| formula | space group | case | functional | remark | result | observed |
|---|---|---|---|---|---|---|
| calcium metagermanate perovskite | No. 62 | In_{Ge} center, on 1 of 8 sublattice sites | hybrid DFT (HSE06) | - | calculated width of the largest electronic gap close to EF 4.017 eV; calculated E_gap (HOMO-LUMO) 0.000 eV | - |
| Tl11HgNb4S16 | I-4m2 | - | DFT (LDA) | doubtful: the moment doesn't fit the electron count, so bands are partly filled on this k-mesh | calculated width of the largest electronic gap close to EF 1.182 eV; calculated E_gap (HOMO-LUMO) 0.000 eV | - |
| Cd₆K₆OCl₁₇ | No. 5 | - | hybrid DFT (HSE06) | doubtful | calculated width of the largest electronic gap close to EF 2.803 eV | - |
| Al₅P₄Sb | No. 160 | S_{P} center (site 1 of 4), on 1 of 12 sublattice sites | hybrid DFT (HSE06) | - | calculated width of the largest electronic gap close to EF 0.508 eV; calculated E_gap (HOMO-LUMO) 0.000 eV | - |
| cadmium cyanamide (CdCN₂) | No. 166 | Mn_{Cd} center, x_Mn = 12.5% | hybrid DFT (HSE06) | - | calculated width of the largest electronic gap close to EF 3.160 eV; calculated E_gap (HOMO-LUMO) 3.160 eV; total spin moment ms of the cell 5 μ_B; maximum site-projected spin moment 4.501 μ_B | - |
| Ga₄NAs₂Sb | No. 121 | C_{N} center, on 1 of 4 sublattice sites | hybrid DFT (HSE06) | - | calculated width of the largest electronic gap close to EF 1.008 eV; calculated E_gap (HOMO-LUMO) 0.000 eV | - |
| PtSi₄P₄ | No. 1 | - | SOGGA11 | - | calculated width of the largest electronic gap close to EF 0.205 eV; calculated E_gap (HOMO-LUMO) 0.000 eV | - |
| RbCaF3 | #127 | potassium substitutional on rubidium, 1 out of 6 | HISS+SOC | - | calculated width of the largest electronic gap close to EF 9.880 eV; calculated E_gap (HOMO-LUMO) 9.880 eV | undoped RbCaF3 (Pm-3m): band gap 10.9 eV |
| AlGa₅N₄P₂ | No. 143 | neutral V_{P} center (next to 4 Ga), supercell size: 36 atoms | hybrid DFT (HSE06) | - | calculated width of the largest electronic gap close to EF 1.395 eV; calculated E_gap (HOMO-LUMO) 0.000 eV | - |
| Ga₂InP₂As | No. 156 | neutral V_{Ga} center (site 3 of 4), supercell size: 36 atoms | r2SCAN+SOC | - | calculated width of the largest electronic gap close to EF 0.431 eV; calculated E_gap (HOMO-LUMO) 0.000 eV | - |
| AlGaIn₂N₄ | No. 38 | - | DFT (r2SCAN) | - | calculated width of the largest electronic gap close to EF 1.074 eV; calculated E_gap (HOMO-LUMO) 1.074 eV | - |
| Al₅Ga₃P₈ | No. 38 | - | hybrid DFT (HSE06) | - | calculated width of the largest electronic gap close to EF 2.259 eV; calculated E_gap (HOMO-LUMO) 2.259 eV | - |
| K3CrO8 | I-42m | Cs substituting for K (12-fold site), 1 in 6 | hybrid DFT (HSE06) | - | calculated width of the largest electronic gap close to EF 3.887 eV; calculated E_gap (HOMO-LUMO) 3.887 eV; total spin moment ms of the cell 2 μ_B; maximum site-projected spin moment 1.229 μ_B | - |
| Ga₂In₂PAs₃ | No. 6 | neutral Fᵢ center, supercell size: 32 atoms | r2SCAN+rVV10 | - | calculated width of the largest electronic gap close to EF 0.555 eV; calculated E_gap (HOMO-LUMO) 0.000 eV | - |
| Ba6Ni5O15 | R32 | - | hybrid DFT (HSE06) | - | calculated width of the largest electronic gap close to EF 2.420 eV; calculated E_gap (HOMO-LUMO) 2.420 eV; maximum site-projected spin moment 1.700 μ_B | - |
| Bi₂MnS₄ | No. 2 | - | DFT (LDA) | not the ground state | calculated width of the largest electronic gap close to EF 0.478 eV; calculated E_gap (HOMO-LUMO) 0.478 eV | - |
| Al₆Cd₄O₁₂S | No. 217 | neutral V_{Cd} center, supercell size: 46 atoms | DD-r2SCANH | - | calculated width of the largest electronic gap close to EF 2.334 eV; calculated E_gap (HOMO-LUMO) 1.696 eV; total spin moment ms of the cell 2 μ_B; maximum site-projected spin moment 0.566 μ_B | - |
| AcOH | No. 166 | S_{O} center, on 1 of 8 sublattice sites | hybrid DFT (HSE06) | - | calculated width of the largest electronic gap close to EF 3.946 eV; calculated E_gap (HOMO-LUMO) 3.946 eV | - |
| NiB₂SiO₆ | No. 148 | Fe_{Ni} center, on 1 of 7 sublattice sites | r2SCANh | doubtful: the run may have ended in a false, metastable or unconverged electronic or spin state | calculated width of the largest electronic gap close to EF 3.274 eV; calculated E_gap (HOMO-LUMO) 0.000 eV | - |
| Ge₂SSe₃ | No. 8 | - | N12-SX | - | calculated width of the largest electronic gap close to EF 2.165 eV; calculated E_gap (HOMO-LUMO) 2.165 eV | - |
| rubidium hydrosulfide (RbHS) | No. 63 | - | HSEsol | - | calculated width of the largest electronic gap close to EF 4.033 eV; calculated E_gap (HOMO-LUMO) 4.033 eV | - |
| SnHf₂SSe₅ | No. 156 | - | DFT (PBEsol) | - | calculated width of the largest electronic gap close to EF 0.363 eV; calculated E_gap (HOMO-LUMO) 0.363 eV | - |
| Mn₃Cd₂O₈ | No. 12 | - | DFT (r2SCAN) | not the ground state | calculated width of the largest electronic gap close to EF 1.756 eV; calculated E_gap (HOMO-LUMO) 1.756 eV | - |
| HfCu₂Te₃ | No. 2 | Ag_{Cu} center (next to 1 Cu, 2 Hf and 4 Te), on 1 of 8 sublattice sites | revM11 | - | calculated width of the largest electronic gap close to EF 4.944 eV; calculated E_gap (HOMO-LUMO) 4.944 eV | - |